Computed values

Task: estimate the DFT-PBE result for NiPtCo2Si4 (space group Pm) ([100]–[010] shear strain: +6.75%).
Answer: mean NN distance 2.285 Å, minimum first-shell distance around Pt 2.398 Å and maximum first-shell Pt–neighbour separation r_max 2.868 Å

Q: What does DFT-PBE give for Mn2GdSb2 (space group P-3m1) (6 GPa)?
A: The atomic volume is 21.7 Å3/atom.